First-principles data

Crystal; Space group; System; Functional; Peak power factor with electrons at 600 K for 10 fs [μW/(cm K²)]; Peak power factor with electrons at 600 K for 10 fs along the best axis [μW/(cm K²)]; Ratio of the best axis's peak power factor with electrons at 600 K to the worst axis's at that doping; Seebeck coefficient with 10²¹ holes per cm³ at 600 K from the bands alone [μV/K]; Conductivity mass with 10²¹ holes per cm³ at 600 K [mₑ]; Complexity factor with 10²¹ holes per cm³ at 600 K
Na3As; Fm-3m; temperature: 600, bands: hse06, doping: 21; Boltzmann transport at a constant relaxation time (r2SCAN's bands fitted to HSE06's, without spin-orbit coupling); 3.1; 3.1; 1.0; 174; 1.09; 6.5